DFT results

Calculations on Sr₃As₁₁P₃ [P2₁] with DFT-HSE06 yield a theoretical direct gap E_g^dir of 1.85 eV. Calculations on Bi₂CdSr [I4/mmm] with DFT-r2SCAN yield a solar absorptance of a flat surface of 49 %, a Q_LSP (−ε′/ε″) at 532 nm of 0.00, a reflectance at 532 nm of 47 %, a daylight transmittance at a film thickness of 10 nm of 25 % and a difference in reflectivity between polarization directions at a wavelength of 532 nm of 6 points. With r2SCAN+rVV10, we obtain for Ag2PtBr6 [P312] a theoretical density of 6.17 g/cm3 and a cohesive energy of 2.73 eV/atom. Calculations on Ta₄K₄Si₃O₁₈ [P-43m] with DD-r2SCANH with spin-orbit coupling yield a theoretical band gap of 6.63 eV.